First-principles data

[HSE06] beta-Si3N4 (space group P63/m), P on Si's site next to a vacancy of Si (remark: the host may rearrange around P_Si–v_Si(0); the host may rearrange around P_Si–v_Si(-1); P_Si–v_Si can rearrange into a lower defect): acceptor ionization energy (0/1−) = 1.26 eV, Ec − ε(0/1−) = 4.52 eV
[HSE06] monoclinic SrCa₄O₅ (space group C2/m), manganese on the calcium site (MnCa), crystallographic site 4i, (x, y, z) = (0.4, 0, 0.6): ε(2+/1+) − Ev = 1.13 eV, Ec − ε(2+/1+) = 4.03 eV, ε(1+/0) − Ev = 1.98 eV, donor ionization energy (1+/0) = 3.18 eV
[HSE06] La2Ti2O7 (space group P21), N on O's site, site 2a at 0.27 0.66 0.59: ε(3+/2+) − Ev = 1.50 eV, Ec − ε(3+/2+) = 3.07 eV
[HSE06] Y2ZnO4 (space group C2/m), interstitial Zn (remark: further charges may be stable): ε(2+/0) − Ev = 2.62 eV, Ec − ε(2+/0) = 2.01 eV
[PBE0] α-quartz SiO2 (space group P3221), As on Si's site next to interstitial H (remark: As_Si–H_i(+2) is lower with its parts further apart): ε(2+/0) − Ev = 2.44 eV
[HSE06] BaSrAg2Te2F2 (space group P4mm), O on F's site: acceptor ionization energy (0/1−) = 0.07 eV, Ec − ε(0/1−) = 2.22 eV
[HSE06] zinc-blende SiC, defect pair of boron on the silicon site and phosphorus on the silicon site (BSi–PSi) (remark: at or just beyond a band edge in HSE06): ε(1+/0) − Ev = -0.01 eV, donor ionization energy (1+/0) = 2.24 eV
[r²SCAN] wurtzite AlN (space group P63mc), Sc on Al's site next to Zr on Al's site: ε(1+/0) − Ev = 3.76 eV, acceptor ionization energy (0/1−) = 4.21 eV